DFT results

With HSE06 with spin–orbit coupling, we obtain for electrons in the conduction band of tetragonal CaAu2F8 (I422, no. 97) a Seebeck coefficient at 300 K (doping 1e+18 per cm³) of -688 μV/K, a Seebeck coefficient at 300 K (doping 1e+19 per cm³) of -490 μV/K, a Seebeck coefficient at 300 K (doping 1e+20 per cm³) of -295 μV/K and a Seebeck coefficient at 300 K (doping 1e+21 per cm³) of -124 μV/K.
Calculations on electrons in Cu2HgSnTe2S2 (Fmm2) with r2SCAN with spin–orbit coupling (remark: The undoped crystal's own electrons and holes change the coefficient by 10 μV/K or more up to 10¹⁹ per cm³ at 300 K, up to 10²⁰ at 600 K and up to 10²⁰ at 900 K, and the second set's often at heavier doping and lower temperature too. Those values, of which some even have their sign reversed, hang on the overlap, and on giving electrons and holes the same relaxation time. r2SCAN can close a real gap. HSE06 gives these bands a gap of 0.23 eV) yield a Seebeck coefficient at 300 K (doping 1e+18 per cm³) of 5 μV/K, a Seebeck coefficient at 300 K (doping 1e+19 per cm³) of -1 μV/K and a Seebeck coefficient at 300 K (doping 1e+20 per cm³) of -43 μV/K.